Simulation summary

With r2SCAN, we obtain for a (110) slab of bcc Fe (Im$\bar{3}$m) (outermost layer Fe, subsurface Fe) a surface energy σ of 2.52 J/m2. In experiments on Fe (δ, Im-3m), the mean surface energy is 2.22 J/m² (high temperature, near melting point).
With r²SCAN with HSE06 band edges, we obtain for the Ga$_{\mathrm{Lu}}$ defect in Lu$_{5}$GaS$_{9}$ (P$\bar{1}$) (site 2i at 0.04 0.19 0.46) (remark: further charges may be stable) a (2+/0) defect level above the top of the valence band of 0.77 eV, a (2+/0) defect level below the bottom of the conduction band of 1.99 eV, a (0/−) defect level above the top of the valence band of 2.56 eV, a (0/−) defect level below the bottom of the conduction band of 0.19 eV, a (−/2−) defect level above the top of the valence band of 2.73 eV and a (−/2−) defect level below the bottom of the conduction band of 0.02 eV.
Calculations on the v$_{\mathrm{O}}$ defect in Ba$_{2}$MgB$_{6}$O$_{12}$ (R$\bar{3}$) (site 18f at 0.05 0.22 0.41) with DD-RSH-CAM yield a (2+/0) defect level above the top of the valence band of 4.87 eV, a (2+/0) defect level below the bottom of the conduction band of 4.60 eV, a (0/−) defect level above the top of the valence band of 7.65 eV, a (0/−) defect level below the bottom of the conduction band of 1.83 eV, a (−/2−) defect level above the top of the valence band of 8.40 eV and a (−/2−) defect level below the bottom of the conduction band of 1.07 eV.
With r2SCAN, we obtain for O on Se's site next to a vacancy of Se in 2H-WSe2 (P63/mmc) a binding energy of the complex (positive = bound) for O$_{\mathrm{Se}}^{0}$ + v$_{\mathrm{Se}}^{0}$ ⇌ (O$_{\mathrm{Se}}$–v$_{\mathrm{Se}}$)$^{0}$ of 0.23 eV and a binding energy of the complex (positive = bound) for O$_{\mathrm{Se}}^{0}$ + v$_{\mathrm{Se}}^{-}$ ⇌ (O$_{\mathrm{Se}}$–v$_{\mathrm{Se}}$)$^{-}$ of 0.25 eV.
Calculations on a (01$\bar{1}$1) slab of GeSi$_{7}$O$_{16}$ (P3$_{1}$21) (outermost layer 4 O, subsurface Ge$_{2}$Si$_{10}$O$_{16}$, from the bulk band edges) with r2SCAN yield an ionization energy of 9.42 eV.
With r2SCAN, we obtain for a (0001) slab of Sc$_{10}$Ge$_{6}$C (P$\bar{3}$1m) (outermost layer a half-occupied layer of Sc, subsurface 3 Ge) an E$_{vac}$ − E$_{F}$ of 2.80 eV.
With HSE06, we obtain for the (110) surface of PNF2 (Cmc21) (ending in F over F and P, from the bulk band edges) a CBM depth below vacuum of 1.03 eV.
Calculations on the (101) surface of Rb5GeP3 (Pnma) (ending in RbP over 2 Rb, from the bulk band edges) with r²SCAN+rVV10 yield a CBM depth below vacuum of 1.66 eV.
Calculations on a (001) slab of RuOF$_{2}$ (Immm) (outermost layer F, subsurface RuO, from the bulk band edges) with r²SCAN+rVV10 yield a CBM depth below vacuum of 6.17 eV.
With r²SCAN with HSE06 band edges, we obtain for the La$_{\mathrm{Bi}}$ defect in Bi$_{2}$(SeO$_{3}$)$_{3}$ (P2$_{1}$/c) (site 4e at 0.15 0.14 0.34, in the growth that favours it most) (remark: further charges may be stable) a formation energy at the VBM for charge state 0 of 0.11 eV.
Calculations on a (201) slab of Sc$_{4}$AsTe$_{3}$ (Cmmm) (outermost layer Sc, subsurface Sc$_{2}$AsTe$_{3}$) with r2SCAN yield an E$_{vac}$ − E$_{F}$ of 3.39 eV.
Calculations on N on O's site in K2TeO3 (P-3) with r²SCAN with HSE06 band edges yield a (0/−) defect level above the top of the valence band of 2.58 eV and a (0/−) defect level below the bottom of the conduction band of 2.18 eV.